First-principles data

* MgCdZn2Te2S2 (P2): WC formation energy from the elements -0.66 eV atom⁻¹
* scandium gallium nitride ScGaN2 (C2/m): r²SCAN formation energy from the elements -1.16 eV atom⁻¹
* calcium gallium oxide Ca2Ga2O5 (Fmmm): r²SCAN formation energy from the elements -2.62 eV atom⁻¹
* Mg2SiGeSe6 (R3): rMS-RPBEl (remark: doubtful: the cell isn't fully relaxed) formation energy from the elements -0.50 eV atom⁻¹
* VMoN (P4/nmm): MS-B86bl formation energy from the elements -0.58 eV atom⁻¹
* cobalt palladium phosphide CoPdP (P4/nmm): HSE06 formation energy from the elements -0.53 eV atom⁻¹
* CsRbCu2BrCl3 (Cm): PBEsol+D3(BJ) formation energy from the elements -1.43 eV atom⁻¹
* Be4TeO3 (P-43m): MACE-MPA-0 (machine-learned potential) formation energy from the elements -1.65 eV atom⁻¹
* γ-CsSnBr3: PBEsol formation energy from the elements -1.35 eV atom⁻¹
* LiCu2SbS4 (I-4): PBEsol formation energy from the elements -0.45 eV atom⁻¹
* strontium nickel tin germanide SrNiSnGe2 (I4mm): AM05 formation energy from the elements -0.46 eV atom⁻¹
* In2PBi (I-42d): LDA formation energy from the elements -0.08 eV atom⁻¹